## monoclinic C₁₃H₉ClF₅N (space group Pc)
HSE06 results
computed electronic band gap: 5.30 eV

## orthorhombic Mg₄BiSbN (space group Cmcm)
r²SCAN results
reflectance trough wavelength: 720 nm
reflectance at the dip minimum: 18 %